Simulation summary

RPBE//r2SCAN+rVV10 predicts that a neutral Y atom on Al's site in clean AlN(0001) (2×2) Al-adatom surface (1.00 nm² supercell) (remark: r2SCAN+rVV10 missed its lab check; includes a rearrangement of the surface) has a segregation energy from the fifth atomic layer to an adatom's place (negative if favourable) of -0.73 eV, a segregation energy from the fifth atomic layer to the top atomic layer (a site that bears an adatom) (negative if favourable) of -1.37 eV, a segregation energy from the fifth atomic layer to the top atomic layer (a threefold site) (negative if favourable) of -2.94 eV and a segregation energy from the fifth atomic layer to the third atomic layer, negative if favourable of -0.16 eV.